Calculated properties

tetrataenite (NiFe), pressure: 3 GPa by EAM (force field) (remark: without LO-TO splitting) → highest-frequency Γ mode without LO–TO splitting 311 1/cm